Task: estimate the r²SCAN+rVV10 result for Y5AsTe5 [C2/m, No. 12].
Answer: imaginary part of the interband dielectric function at 3 eV 7.3 and imaginary part of the interband dielectric function at 5 eV 8.3

Task: estimate the r²SCAN result for Pd2Pt3Cu4 [C2/m, No. 12].
Answer: imaginary part of the interband dielectric function at 3 eV 11 and imaginary part of the interband dielectric function at 5 eV 5.0

Q: What does r²SCAN give for ordered Sr0.5Ca2.5Cd2 [P4/mmm, No. 123]?
A: The imaginary part of the interband dielectric function at 3 eV is 4.8 and the imaginary part of the interband dielectric function at 5 eV is 2.3.

Task: estimate the r²SCAN result for NdRhSi3 [I4mm, No. 107].
Answer: imaginary part of the interband dielectric function at 0.5 eV 36, imaginary part of the interband dielectric function at 0.75 eV 37, imaginary part of the interband dielectric function at 1 eV 30, imaginary part of the interband dielectric function at 1.25 eV 28, imaginary part of the interband dielectric function at 1.5 eV 31 and imaginary part of the interband dielectric function at 2 eV 24

Task: estimate the r²SCAN result for MgSc2TaN4 [P2/m].
Answer: imaginary part of the interband dielectric function at 0.5 eV 2.1, imaginary part of the interband dielectric function at 0.75 eV 0.53, imaginary part of the interband dielectric function at 1 eV 0.45, imaginary part of the interband dielectric function at 1.25 eV 2.7, imaginary part of the interband dielectric function at 1.5 eV 1.8 and imaginary part of the interband dielectric function at 2 eV 0.64

Q: What does r²SCAN give for Sc2Pd2Au [P4/mbm]?
A: The imaginary part of the interband dielectric function at 0.5 eV is 83, the imaginary part of the interband dielectric function at 0.75 eV is 35, the imaginary part of the interband dielectric function at 1 eV is 26, the imaginary part of the interband dielectric function at 1.25 eV is 22, the imaginary part of the interband dielectric function at 1.5 eV is 17 and the imaginary part of the interband dielectric function at 2 eV is 12.

Q: What does r²SCAN give for CaMg2Sn2 [I4/mmm, No. 139]?
A: The imaginary part of the interband dielectric function at 3 eV is 19 and the imaginary part of the interband dielectric function at 5 eV is 5.5.

Q: What does r²SCAN give for TaNbZn [Cmmm, No. 65]?
A: The imaginary part of the interband dielectric function at 3 eV is 21 and the imaginary part of the interband dielectric function at 5 eV is 9.0.

Q: What does r²SCAN give for Ti3Si4 [Cmcm, No. 63]?
A: The imaginary part of the interband dielectric function at 3 eV is 17 and the imaginary part of the interband dielectric function at 5 eV is 14.

Task: estimate the r²SCAN result for AuInSn [F-43m, No. 216].
Answer: imaginary part of the interband dielectric function at 3 eV 17 and imaginary part of the interband dielectric function at 5 eV 3.7

Task: estimate the r²SCAN+rVV10 result for AgCuSn2Se4 [Fmm2, No. 42].
Answer: imaginary part of the interband dielectric function at 0.5 eV 9.6, imaginary part of the interband dielectric function at 0.75 eV 7.0, imaginary part of the interband dielectric function at 1 eV 8.5, imaginary part of the interband dielectric function at 1.25 eV 7.9, imaginary part of the interband dielectric function at 1.5 eV 4.9 and imaginary part of the interband dielectric function at 2 eV 4.1

Q: What does r²SCAN give for BaScGe [P4/nmm, No. 129]?
A: The imaginary part of the interband dielectric function at 0.5 eV is 23, the imaginary part of the interband dielectric function at 0.75 eV is 14, the imaginary part of the interband dielectric function at 1 eV is 9.5, the imaginary part of the interband dielectric function at 1.25 eV is 7.9, the imaginary part of the interband dielectric function at 1.5 eV is 7.0 and the imaginary part of the interband dielectric function at 2 eV is 13.

Task: estimate the r²SCAN result for NbV4W3 [Pmmm, No. 47].
Answer: imaginary part of the interband dielectric function at 3 eV 21 and imaginary part of the interband dielectric function at 5 eV 21

Q: What does r²SCAN give for W6Mo2Cr [Fmmm]?
A: The imaginary part of the interband dielectric function at 0.5 eV is 41, the imaginary part of the interband dielectric function at 0.75 eV is 30, the imaginary part of the interband dielectric function at 1 eV is 22, the imaginary part of the interband dielectric function at 1.25 eV is 21, the imaginary part of the interband dielectric function at 1.5 eV is 27 and the imaginary part of the interband dielectric function at 2 eV is 26.

Q: What does r²SCAN give for La2MgGaN [P4/mmm]?
A: The imaginary part of the interband dielectric function at 0.5 eV is 37, the imaginary part of the interband dielectric function at 0.75 eV is 25, the imaginary part of the interband dielectric function at 1 eV is 25, the imaginary part of the interband dielectric function at 1.25 eV is 21, the imaginary part of the interband dielectric function at 1.5 eV is 16 and the imaginary part of the interband dielectric function at 2 eV is 18.

Task: estimate the r²SCAN result for SrAu3Zn2 [Cmcm, No. 63].
Answer: imaginary part of the interband dielectric function at 0.5 eV 89, imaginary part of the interband dielectric function at 0.75 eV 48, imaginary part of the interband dielectric function at 1 eV 35, imaginary part of the interband dielectric function at 1.25 eV 30, imaginary part of the interband dielectric function at 1.5 eV 28 and imaginary part of the interband dielectric function at 2 eV 20